First-principles data

- Au3 Pd2 Sn2(100) slab (C2/m), thickness t = 9.2 Å: DFT (LDA) work function 4.77 eV
- Ga1 Pd2 Sc2(100) slab (Immm), thickness t = 8.5 Å: DFT-HSE06 work function 4.06 eV
- FrPbSb (C2/m), (010) surface, 9.2 Å film: SG4 work function 2.85 eV
- Al2 C2 Cr3 W1(11-20) slab (P3m1), thickness t = 4.3 Å: DFT-PBEsol work function 4.13 eV